Simulation summary

## low-density amorphous structure of InGaZnO₄ at 4.75 grams per cubic centimetre, O atom (neighbours Ga at 1.83 Å (which has 4 O), Zn at 1.90 Å (4 O), Ga at 1.96 Å (3 O); 2.8 Å from the defect) at interstitial H (charge -1; as H on metal; nearest metals Ga at 1.5 Å, Ga at 3.6 Å, Ga at 3.6 Å and Zn at 3.9 Å)
LAK ΔSCF on r²SCAN geometries results
remark: not checked against measurements; a learned potential made the glass; usually not the lowest form at this charge; without the cell's charged background, about 0.2 eV higher per unit of positive charge
O 1s binding energy relative to the average for oxygen in the defect-free film: 0.69 eV